First-principles data

| Formula | Symmetry | Method | Electron effective mass [mₑ] |
|---|---|---|---|
| monoclinic AuNa₄I₂Cl | P2/m | PBEsol | 0.36 |
| YGa3Al2N6 | P-4m2 | PBEsol | 0.26 |
| tetragonal BaMgO₂ (barium magnesium oxide) | P4/nmm | EV93 | 0.55 |
| orthorhombic Zn₂OS | Pmmn | LDA | 0.57 |